| Crystal | Symmetry | Case | Functional | Remark | Result |
|---|---|---|---|---|---|
| RuH2(PF3)4 adsorbed on the Ru (0001) facet | - | - | rev-vdW-DF2 | an adsorbed state has a lower form, perhaps behind a barrier; some starts fell apart, so it may be short-lived | ΔE_ZPE upon adsorption -0.04 eV; net adsorbate charge (Bader partitioning of the electron density) -0.10 e; adsorbate-induced work function change, one adsorbate per 1.59 nm² -0.59 eV; highest harmonic wavenumber of the adsorbate 1914 1/cm |
| thiophene adsorbed on amorphous SiO2 with 2.1 OSiMe3 and 2.1 OH per nm² | - | coverage 0.69 per nm², intact | r²SCAN+rVV10 | one small patch, and a learned potential made the glass; the surface is metastable, as it has a lower form | deformation energy of the surface 0.02 eV; energy cost of distorting the adsorbate from its free geometry to its adsorbed geometry 0.00 eV; interaction energy between the distorted adsorbate and distorted surface -0.51 eV; change in nonlocal dispersion energy on adsorption -0.33 eV |
| Ta(NMe2)5 adsorbed on bare RuAl(110) | - | associative (non-dissociative) adsorption at 1.00 nm⁻² | r²SCAN+rVV10 | at best metastable, as a reacted form is lower in r2SCAN+rVV10 | shortest interfacial Ta-Al bond, adsorbate Ta to substrate Al 3.17 angstrom; shortest interfacial C-Ru bond, adsorbate C to substrate Ru 2.55 angstrom; shortest interfacial N-Ru bond, adsorbate N to substrate Ru 2.19 angstrom; shortest interfacial H-Ru bond, adsorbate H to substrate Ru 1.96 angstrom; largest Ta-N bond length change, adsorbed minus free molecule 0.214 angstrom; largest C-H bond length change, adsorbed minus free molecule 0.036 angstrom |
| monoclinic (P21/c) Hf0.5Zr0.5O2 with Mo on 12.5% of the cation sites and compensating vacancies on 6.25% of the cation sites | - | stress-free, one quasi-random Zr14Hf12Mo4O64 cell | DFT-LDA | not checked against measurements | total energy relative to the ferroelectric orthorhombic phase (Pca21) -72.0 meV per formula unit |
| wurtzite AlN | P63mc | Pb on Al's site | HSE | this method missed its lab check | max. stable charge state q 1 e; lower limit of the stable charge states -1 e |
| oxygen vacancy in TiN(001)/a-HfO2/TiN(001) stack with 5.2 extra O atoms per nm² | - | interface 2, a-HfO2 side, 4.2 Å from the electrode's surface plane, site bonded to 4 Hf, 8.6×10¹³ /cm² | LAK | one site in one model; the defect moves or rebonds away from this site; includes another atom's leaving its site; HSE06 and r2SCAN ended in different structures | ΔN_Bader of the electrode due to the defect (positive for electrons gained) 0.66 |
| the gas-phase reaction TeF2 + NH3 → TeF(NH2) + HF | - | - | transition-state theory on ωB97M-V//PBE0-D3(BJ) | not checked against measurements; the barrier from the reactants' complex may be much higher | lg(k′/s⁻¹) at 200 °C and 100 Pa coreactant partial pressure, pseudo-first-order -5.0; lg(k′/s⁻¹) at 300 °C and 100 Pa coreactant partial pressure, pseudo-first-order -3.7; lg(k′/s⁻¹) at 400 °C and 100 Pa coreactant partial pressure, pseudo-first-order -2.8 |
| surface step NH3* + I* → NH2* + HI* on the (111) face of rhodium | - | - | harmonic transition-state theory on optB88-vdW//rev-vdW-DF2 | the same calculation in rev-vdW-DF2 missed its lab check on barriers; only an estimate, as no saddle converged | log10 of the site-normalized forward rate constant in s⁻¹ at unit coverages, 200 °C -12.4; log10 of the site-normalized forward rate constant in s⁻¹ at unit coverages, 300 °C -8.0; log10 of the site-normalized forward rate constant in s⁻¹ at unit coverages, 400 °C -4.8; lg(k_rev/s⁻¹) at 300 °C, site-normalised, unit coverages 9.1 |
| cubic TiN (titanium nitride) | Fm-3m, #225 | free-standing (100) slab, 2.33 nm thick,, thickness 11 ML, temperature 300 K, current direction [011] | RPBE on rescaled r²SCAN geometries | not checked against measurements | ballistic conductance per unit width 36.1 G₀/nm; ballistic Landauer conductance per cross-sectional area G/A 1.19 ×10¹⁵ S/m²; specific ballistic conductance (G/A) divided by its bulk value 0.967; relative conductivity σ/σ_bulk (constant-τ approximation, same τ for both) 0.931 |
| an extra Al atom in organosilicate glass (SiCOH) with two methyl groups to three Si | - | charge +1, Fermi level at mid-gap, mean over cells' lowest sites | PBEsol on r²SCAN geometries | not checked against measurements; the glass is a bond-switching model | solution energy with respect to elemental bulk Al 0.89 eV; solution energy relative to a free Al atom -2.92 eV |
| corundum (alumina) | - | Mg substituting for Al (Mg_Al), q = +1, S = 1, approximate C1 symmetry | r²SCAN on HSE06 geometries | - | summed spin population Σρ(Al) -0.04 electrons; summed spin population Σρ(Mg) 0.01 electrons; summed spin population Σρ(O) 2.03 electrons |
| aqueous conversion of [Zn(C6H5O)(H2O)5]⁺ (octahedral, singlet, ligand bound by 1 phenolic O) to [Zn(C6H5O)(H2O)3]⁺ (tetrahedral, singlet, ligand bound by 1 phenolic O) | - | balanced by liquid water; ligand, in any protonation state: phenolate | r²SCAN-D4/SMD//B3LYP-D4 with no outer waters | not checked against measurements | standard Gibbs energy change at 25 °C 18.7 kJ mol⁻¹ |
| the gas-phase reaction Ti(N(CH3)2)4 + Si(OH)(NH2)3 → Ti(OSi(NH2)3)(N(CH3)2)3 + HN(CH3)2 | - | second reactant: a molecular model of a silanol on nitride; surface modeled: silicon nitride | ωB97M-V//ωB97X-D3(BJ) | - | Eckart κ(T) for the highest transition state at T = 100 °C 1; Eckart κ(T) for the highest transition state at T = 200 °C 1; Eckart κ(T) for the highest transition state at T = 300 °C 1; Eckart κ(T) for the highest transition state at T = 400 °C 1 |
| vacuum-separated Hf0.5Zr0.5O2 (001) slab containing 8 cation planes and constructed from the non-centrosymmetric orthorhombic structure (space group Pca2_1) | - | polar axis along c, alternating Hf/Zr layers, uptake of 2 H2O per 26 Å² on each face, face polarity labels taken from the as-cut slab | PBEsol on r²SCAN+rVV10 geometries | the same calculation in r2SCAN+rVV10 missed its lab check; the film left that phase as it relaxed, and what it became depends on the search; rough, as the bare film leaves this phase | integral adsorption energy per H2O, starting from the uncovered film (negative for exothermic uptake) -1.561 eV |
| polar Pca2₁ ZrO2 with cation-site fractions of 9.38% Y and 9.38% V | - | σ = 0, single SQS configuration, Zr26Y3V3O64 | r²SCAN+rVV10 | not checked against measurements; the polar phase is strongly distorted | cell length a 5.328 angstrom; cell length b 5.059 angstrom; c 5.103 angstrom |
| gas-phase protolysis Si(CH3)3(N(CH3)2) + CH3OH → Si(CH3)3(OCH3) + HN(CH3)2 | - | - | ωB97X-D3(BJ) | - | singlet TS entropy relative to isolated reactants (T = 298 K, p = 1 bar) -177.8 J/(mol K); ZPE(TS) − ΣZPE(isolated reactants) for the singlet path -0.8 kJ mol⁻¹ |
| monoclinic HfO2 | P21/c | C on O's site next to Si on Hf's site, charge +4, at a 3-fold site of O, C1 symmetry | RPBE at r²SCAN's lattice | - | mean separation of the defect's carbon atom from 2 neighbouring oxygen atoms 1.288 angstrom; mean separation of the defect's silicon atom from 2 neighbouring oxygen atoms 1.749 angstrom |
| tetragonal CuHfSi2 | P4/nmm, #129 | structure optimized with r2SCAN | r²SCAN + Boltzmann transport with a constant mean free path | not checked against measurements | three-axis-averaged transverse orbital Δρ/ρ(0) at Bℓ = 100 T nm (ℓ the mean free path) 2.1 %; three-axis-averaged transverse orbital Δρ/ρ(0) at Bℓ = 1000 T nm (ℓ the mean free path) 52 %; orbital Δρ/ρ (B ∥ I, three-axis average, Bℓ = 100 T nm) 1.2 %; orbital Δρ/ρ (B ∥ I, three-axis average, Bℓ = 1000 T nm) 19 % |
| amorphous In-Ga-Zn oxide (In:Ga:Zn = 1:1:2) | - | O atom (bonded to 2 Ga and 1 Zn; 3.50 Å from the defect) at an O vacancy holding two H (charge +2; as one H on metal and a hydroxyl; the missing O was bonded to 1 In and 3 Zn; nearest metals Zn at 2.0 Å, Zn at 2.0 Å, In at 2.1 Å, Zn at 2.4 Å and Zn at 3.6 Å) | r²SCAN | not checked against measurements; a learned potential made the glass; without the cell's charged background, about 0.2 eV higher per unit of positive charge; with the core hole its sign may differ | initial-state oxygen 1s core-electron binding energy minus its mean value in the film without defects 0.07 eV; initial-state O 1s core-level binding energy shift relative to the same atom in the defect-free structure 0.31 eV |
| Mo(110) (clean surface) | - | Mo(CO)6 adsorbed on a full inhibitor layer of bis(dimethylamino)dimethylsilane (bound by SiMe2(NMe2)2 → SiC6H17N2* + ½ H2; 2.0 per nm²), less one molecule per cell,, cell footprint 1.54 nm² | rev-vdW-DF2//r²SCAN+rVV10 | not checked against measurements | E_ads of the molecule (negative = bound) -0.51 eV |
| wurtzite GaN with Ca on 16.7% of the cation sites and Hf on 16.7% of the cation sites | - | (0001) film at +2% biaxial strain, one quasi-random Ga32Ca8Hf8N48 cell | r²SCAN | not checked against measurements | basal-plane static dielectric constant at fixed strain 11.76; εzz (static, z ∥ c) at constant strain 14.62 |
| amorphous ternary oxide containing gallium and zinc in a mole ratio of 1 to 2 | - | Zn atom (neighbours O at 1.91, 1.97, 1.97 and 2.02 Å; nearest metal Zn at 2.74 Å; 4.38 Å from the defect) at an O vacancy (charge +1; the missing O was bonded to 2 Ga and 1 Zn; nearest metals Ga at 1.7 Å, Ga at 1.7 Å, Zn at 2.2 Å, Zn at 2.7 Å and Zn at 3.6 Å) | r²SCAN | not checked against measurements; a learned potential made the glass; the isotropic part lacks core polarization; this form is never the stable one in HSE06 | isotropic value of the ⁶⁷Zn hyperfine A tensor 4.6 MHz; ⁶⁷Zn hyperfine tensor eigenvalue closest to zero 3.6 MHz; ⁶⁷Zn hyperfine principal value (intermediate in magnitude) 3.8 MHz; ⁶⁷Zn hyperfine coupling Azz (largest-magnitude principal value) 6.4 MHz |
| Mg/1H-WSe2 monolayer with one upper-face Se monovacancy (one Mg atom, no substrate) | - | activated state for permeation through the membrane | r²SCAN+rVV10 | the top is a crossing of two electronic states | sheet distortion energy (E_dist) 5.62 eV |
| Si (silicon) | - | H interstitial complexed with a vacancy (H_i–Va_Si), charge -1, spin 1, about C3v symmetry, nucleus: Si with 4 Si at 2.36 to 2.37 Å, 3.98 Å from the atom with the most spin, mean of 6 alike | r²SCAN on HSE06 geometries | the ground state is unsure | Voronoi atomic spin population ρ 0.032 electrons |